Simulation summary

Compound  Symmetry  Case  Functional  Remark  Result
orthorhombic germanium selenide  -  Cl_Se  DD-RSH-CAM  a charge may not be stable; a further charge may be stable; this method missed its lab check  highest stable charge state 1 e; lowest thermodynamically stable charge state -1 e
rhombohedral yttrium oxyfluoride  R-3m  C_Y  r²SCAN with HSE06 band edges  a further charge may be stable; this method missed its lab check  highest stable charge state 1 e; lowest thermodynamically stable charge state -3 e
rhombohedral barium titanate  R3m  Cr_Ba  HSE06 hybrid DFT  a further charge may be stable; a charge may not be stable; this method missed its lab check  highest stable charge state 4 e
monoclinic zirconia  -  Ni_i  DD-RSH-CAM  a lower state may be missing; a further charge may be stable; the carriers may be the host's own; a charge may not be stable; this method missed its lab check  highest stable charge state 4 e
zinc-blende silicon carbide  -  Sb_Si  DD-RSH-CAM  a further charge may be stable; this method missed its lab check  highest stable charge state 1 e; lowest thermodynamically stable charge state 0.00 e
β-Si3N4  P63/m  C on Si's site  DD-RSH-CAM  a charge may not be stable; the carriers may be the host's own  highest stable charge state 2 e
2H-molybdenum ditelluride  -  P_Mo  DD-RSH-CAM  this method missed its lab check  highest stable charge state 1 e
zinc-blende Ge0.5Si0.5  -  K_i  r²SCAN with HSE06 band edges  a lower state may be missing  highest stable charge state 1 e; lowest thermodynamically stable charge state 0.00 e
tungsten trioxide  P2_1/c  C_i  r²SCAN with HSE06 band edges  a lower state may be missing; a further charge may be stable  highest stable charge state 4 e; lowest thermodynamically stable charge state 3 e
monoclinic hafnium oxide  P2_1/c  vanadium at the hafnium position  HSE06 hybrid DFT  this method missed its lab check  highest stable charge state 1 e; lowest thermodynamically stable charge state -2 e
hexagonal indium nitride  -  vanadium at the indium position  r²SCAN with HSE06 band edges  a further charge may be stable; this method missed its lab check  highest stable charge state 2 e; lowest thermodynamically stable charge state 0.00 e
hexagonal boron nitride  -  Pb_B  HSE06 hybrid DFT  this method missed its lab check  highest stable charge state 1 e; lowest thermodynamically stable charge state -1 e
diamond cubic silicon  -  N_i  r²SCAN with HSE06 band edges  a lower state may be missing  highest stable charge state 1 e; lowest thermodynamically stable charge state -1 e
indium gallium zinc oxide  R3m  B_In  HSE06 hybrid DFT  the carriers may be the host's own; a charge may not be stable; a further charge may be stable  highest stable charge state 2 e
cubic indium oxide  -  Cu_i  r²SCAN with HSE06 band edges  a lower state may be missing; the carriers may be the host's own; a charge may not be stable  highest stable charge state 3 e
cuprite (Cu2O)  -  erbium atom occupying a copper lattice site  r²SCAN with HSE06 band edges  a further charge may be stable  highest stable charge state 2 e; lowest thermodynamically stable charge state 0.00 e
ordered Ge0.25Si0.75  P-4m2  Al_Ge, an ordered alloy  DD-RSH-CAM  this method missed its lab check  highest stable charge state 0.00 e; lowest thermodynamically stable charge state -1 e
C on Se's site in free-standing monolayer WSe2 (2H) under 2% biaxial compression  -  -  dielectric-dependent range-separated hybrid r²SCAN  -  most positive stable charge state 0.00 e; minimum stable charge state -1 e
2H-WS2  P63/mmc  Ir on W's site  HSE06 hybrid DFT  -  highest stable charge state 1 e; lowest thermodynamically stable charge state -1 e
c-boron arsenide  -  C_As  r²SCAN with HSE06 band edges  this method missed its lab check  highest stable charge state 0.00 e; lowest thermodynamically stable charge state -1 e
ferroelectric lithium niobate  R3c  Al_i  DD-RSH-CAM  a lower state may be missing; the guest may have taken a host atom's site; a further charge may be stable; this method missed its lab check  highest stable charge state 3 e
zinc-blende gallium arsenide  -  N_i  HSE06 hybrid DFT  a lower state may be missing; a charge may not be stable; this method missed its lab check  highest stable charge state 1 e
wurtzite aluminum nitride  -  Si_Al  r²SCAN with HSE06 band edges  this method missed its lab check  highest stable charge state 1 e; lowest thermodynamically stable charge state 0.00 e
zinc-blende aluminum phosphide  -  Zr_Al  DD-RSH-CAM  a further charge may be stable; this method missed its lab check  highest stable charge state 1 e; lowest thermodynamically stable charge state 0.00 e